DFT results

Task: estimate the GGA-PBE result for hexagonal TiSiC2 (11-20) (space group P63mc) (4.8 Å film).
Answer: surface energy σ 2.0 J/m²

Task: estimate the HSE result for rock-salt PbSe (001) (12.5 Å film).
Answer: computed smallest direct gap 1.566 eV
Experimentally, bulk PbSe (rocksalt, Fm-3m) has a smallest direct gap of 0.29 eV (300 K).

Task: estimate the HSE06@PBE result for a free-standing 2D crystal of rhombohedral Ga2TeSe (space group R3m) (1 layer) (remark: doubtful).
Answer: electron affinity (EA) 3.5 eV

Q: What does GGA-PBEsol give for the (11-20) surface of HgMgTe2 (space group R3m) (6.9 Å film)?
A: The electron affinity (EA) is 4.0 eV.

Q: What does SevenNet-l3i5 (machine-learned potential) give for tetragonal BaZnAsF (100) (space group P4/nmm) (8.4 Å film)?
A: The surface energy σ is 0.4 J/m².

Q: What does PW91 give for O substituting for C (site 1 of 3) in SnC (space group P3m1) (1 in 12) (remark: doubtful: it includes the strain energy of another functional's geometry)?
A: The ΔE_sub is -2.1 eV.

Q: What does MACE-MPA-0 (machine-learned potential) give for orthorhombic KNa2AuO2 (001) (space group Pnnm) (5.9 Å film)?
A: The surface energy σ is 0.6 J/m².

Task: estimate the HSE06@PBE result for a (110)-oriented film of CdTe (about 14 Å thick).
Answer: electron affinity (EA) 3.7 eV

Q: What does HSE06@PBE give for neutral interstitial O in cubic Hf3SnO8 (space group P-43m) (24-atom cell)?
A: The computed largest eigenvalue gap in the neighborhood of the Fermi level is 4.783 eV and the computed energy gap between occupied and unoccupied states is 4.783 eV.

Q: What does r2SCAN+D3(BJ) give for monoclinic MgIn2 (010) (space group C2/m) (6.5 Å film) (remark: doubtful: it includes the strain energy of another functional's geometry)?
A: The surface energy σ is 0.7 J/m².

Task: estimate the GGA-PBEsol result for pyrite-type RuO2 (110) (3.4 Å film).
Answer: mean density of states in a window of roughly ±0.2 eV centred on EF 0.825 states/eV per atom

Q: What does r2SCAN+D3(BJ) give for a neutral missing Se atom (site 5 of 6) in monoclinic WMo3S2Se6 (space group Cm) (24-atom cell, from the pure elements)?
A: The E_form is 3.2 eV.

Q: What does PET-OMat-S (machine-learned potential) give for a neutral Co-on-Ta antisite in TaCoSb (space group F-43m) (24-atom cell, from the pure elements)?
A: The E_form is -1.4 eV.

Q: What does GGA-PBEsol give for Sn-site Sb in trigonal Sn3SiGe5C9 (space group P31m) (1 in 6) (remark: doubtful)?
A: The net spin magnetic moment per cell is 0.112 μ_B and the maximum local spin moment is 0.007 μ_B.

Q: What does GGA-PBE give for trigonal SnSi2Ge (space group P3m1)?
A: The V/N is 25 Å3/atom.

Task: estimate the PBE+rVV10L result for a free-standing 2D crystal of rhombohedral WSeTe (space group R3m) (2 layers).
Answer: computed smallest direct gap 0.997 eV

Q: What does vdW-DF-C09 give for BiVC2 (space group P3m1)?
A: The V/N is 16 Å3/atom.

Q: What does r²SCAN give for a neutral missing Mo atom (next to 4 Ir and 8 Mo) in tetragonal Mo6IrCu (space group P4/mmm) (32-atom cell, from the pure elements) (remark: doubtful: it includes the strain energy of another functional's geometry)?
A: The E_form is 2.4 eV.

Task: estimate the r²SCAN result for monoclinic PdNi7Ge4Si4 (space group Pm).
Answer: mean density of states in a window of roughly ±0.4 eV centred on EF 0.287 states/eV per atom

Q: What does GGA-PBE give for tetragonal Sr2SeS (space group P4/mmm)?
A: The average electronic part of the relative permittivity is 4.917, the zero-frequency electronic refractive index (directional average) is 2.217 and the optical birefringence (extraordinary minus ordinary) is -0.003.

Task: estimate the EAM (force field) result for the (010) surface of W3Ag2 (space group Fmmm) (4.4 Å film).
Answer: surface energy σ 1.8 J/m²

Task: estimate the HSE06@PBE result for ZB GaAs (110) (8.1 Å film).
Answer: computed band gap 1.7 eV
As measured, bulk GaAs (F-43m) has a band gap of 1.43 eV (bulk).

Q: What does GGA-PBE give for EuCuO2 (space group R-3m)?
A: The total magnetic moment per atom is 1.5 μB/atom.

Q: What does GFN1-xTB (tight binding) give for monoclinic Ge5Si (space group P21)?
A: The computed largest eigenvalue gap in the neighborhood of the Fermi level is 0.222 eV and the computed energy gap between occupied and unoccupied states is 0.222 eV.